{"formula": "Pd5Cd", "sg": "Cmmm, #65", "xc": "DFT (r2SCAN)", "formation energy per atom [eV per atom]": -0.21}